Simulation summary

Q: What does HSE06 on r2SCAN geometries give for an O atom (neighbours Ga at 1.85 Å (which has 4 O), Ga at 1.86 Å (3 O), Zn at 1.98 Å (4 O); 2.42 Å from the defect) at an O vacancy (charge +1; the missing O was bonded to 2 Ga and 2 Zn; nearest metals Ga at 1.6 Å, Zn at 1.9 Å, Zn at 2.4 Å, Ga at 2.4 Å and Zn at 3.5 Å) in am-InGaZnO<sub>4</sub> (remark: not checked against measurements; a learned potential made the glass; this form is never the stable one in HSE06)?
A: The isotropic ¹⁷O hyperfine constant a<sub>iso</sub> is -41.9 MHz, the ¹⁷O HFC tensor principal value of least magnitude is -31.0 MHz, the oxygen-17 principal hyperfine parameter A of intermediate magnitude is -31.6 MHz and the ¹⁷O hyperfine principal value (largest in magnitude) is -63.1 MHz.